Formula, Case, Theory, Remark, ⁶⁷Zn quadrupolar coupling constant C_Q [MHz]
amorphous ternary oxide containing gallium and zinc in a mole ratio of 1 to 5, "Zn atom (bonded to 4 O; 3.12 Å from the defect) at an O vacancy (charge 0; the missing O was bonded to 2 Ga and 1 Zn; nearest metals Ga at 1.3 Å, Ga at 1.5 Å, Zn at 2.6 Å, Zn at 3.1 Å and Zn at 3.1 Å)", HSE06 on r²SCAN geometries, such values missed their lab check; a learned potential made the glass, -20.4
amorphous ternary oxide containing gallium and zinc in a mole ratio of 1 to 2, "Zn atom (bonded to 4 O; 3.29 Å from the defect) at an O vacancy holding one H (charge +1; as H on metal; the missing O was bonded to 3 Ga; nearest metals Ga at 1.8 Å, Ga at 1.9 Å, Ga at 2.5 Å, Zn at 3.4 Å and Zn at 3.6 Å)", LAK on r²SCAN geometries, such values missed their lab check; a learned potential made the glass; includes a lasting rearrangement of the glass, -16.7